{"formula": "Nd2Ir3Pt", "sg": "R-3m", "xc": "hybrid DFT (HSE06)", "computed band gap Eg [eV]": 0.00}